First-principles data

| Compound | Space group | System | Method | Remark | Result |
|---|---|---|---|---|---|
| (100) MgCoO2 surface | Pmn21, no. 31 | 6.6 Å film | r²SCAN | not the ground state; doubtful: it includes the strain energy of another functional's geometry | surface energy γ 1.31 J/m² |
| TaRuN | P4/nmm, no. 129 | - | PBEsol | - | DOS within ~0.2 eV of E_F 0.747 states/eV per atom |
| ZrSnHf2Si4O16 | Immm, no. 71 | - | r²SCAN | - | direction-averaged hole mass m_h (harmonic mean) 1.634 mₑ; G_VRH 137.5 GPa; E_Hill 351.0 GPa; highest Gamma-point phonon wavenumber of the calculated cell 874.2 cm⁻¹; enthalpy of mixing ΔH_mix from the Cmmm end members SnHfSi2O8 and ZrHfSi2O8 -0.115 meV/atom |
| GaAl4P5 | I-4, no. 82 | - | HSE06@PBE | - | calculated energy gap 2.31 eV |
| (001) ZrTiO4 surface | P2/c, no. 13 | 10.2 Å film | PBE | - | ionization potential 6.18 eV |
| (11-20) Ga2Al3As3Sb2 surface | R3m, no. 160 | 8.3 Å film | revPBE+D3(BJ) | doubtful: it includes the strain energy of another functional's geometry | surface energy γ 0.84 J/m² |
| (10-11) CaMg2Sb2 surface | P-3m1, no. 164 | 14.2 Å film | r²SCAN | - | electron affinity 3.93 eV |
| TiGeSi | C2/c, no. 15 | - | PET-MAD-S 1.6 (machine-learned potential) | - | enthalpy of formation -0.44 eV per atom |